rev-vdW-DF2//r2SCAN+rVV10 gives N-adsorbed freestanding monolayer MoS₂ (coverage 0.72 per nm²) (remark: not checked against measurements) an adsorption energy (negative if bound) of -1.46 eV and an adsorption energy per half N₂ molecule consumed, free N₂ as reference of 3.70 eV.